DFT results

r²SCAN ΔSCF on HSE06 geometries run on a-HfO2-coated a-InGaZn4O7, Zn atom (bonded to 5 O at 1.96 to 2.26 Å; 2.2 Å into the amorphous InGaZn4O7 from the interface) in a stack (remark: atoms' shifts narrowly missed their lab check; one small model of the interface) finished: core-level Zn 2p binding-energy shift (relative to the mean line inside the amorphous InGaZn4O7) = -0.18 eV
ωB97M-V without VV10//ωB97X-D3(BJ) run on gaseous GaMe(NHMe), name: methyl(methylamido)gallium (remark: not checked against measurements) finished: mean static electronic polarizability = 10.8 Å³
PBE0-D3(BJ)//ωB97X-D3(BJ) run on gas-phase electron-impact dissociative ionization SeO2 + e⁻ → O⁺ + SeO + 2e⁻ (remark: not checked against measurements) finished: thermochemical threshold energy at 0 K = 17.72 eV
optB88-vdW//r²SCAN+rVV10 run on clean W(110), reaction [C2H6N]* + HfCpCl3 → Cl* + [C2H6N]Hf(C5H5)Cl2 (HfCpCl3 = trichloro(cyclopentadienyl)hafnium) at a full inhibitor layer of bis(dimethylamino)dimethylsilane (bound by SiMe2(NMe2)2 → SiC4H12N* + C2H6N*; 1.3 per nm²), A = 1.48 nm² per cell (remark: not checked against measurements; a higher saddle may lie on the way; from a constrained structure, not a true saddle; the top may be a constrained point on the way into the layer) finished: transition-state energy (relative to the separated reactants) = 1.32 eV